(100) tetragonal BaScSn surface [P4/nmm, no. 129], 7.4 Å film; EV93; E_vac − EF: 2.72 eV
(001) orthorhombic HfZrCuSi4 surface [Cmcm, no. 63], 3.7 Å film; r²SCAN; E_vac − EF: 4.36 eV
(010) orthorhombic Zr2CoSi surface [Pmc21, no. 26], 5.3 Å film; r2SCAN+rVV10; E_vac − EF: 4.38 eV
Ta3In, thin film exposing the (110) face, about 7 Å thick, with Mg for the outermost In; HSE; E_vac − EF: 4.76 eV
(110) orthorhombic CaY2Au2CuIn3 surface [Amm2, no. 38], 5.4 Å film; r²SCAN; E_vac − EF: 3.48 eV
(10-10) trigonal MgYNi2Si2 surface [P-3m1, no. 164], 7.0 Å film; r²SCAN; E_vac − EF: 4.69 eV
(110) tetragonal Ta2AuAl surface [P4mm, no. 99], 10.1 Å film; r2SCAN+SOC; E_vac − EF: 4.50 eV
Ag3Sn, thin film exposing the (100) face, about 9 Å thick ({11-20} on the underlying hexagonal axes), with Au for the outermost Ag; HSE; E_vac − EF: 4.56 eV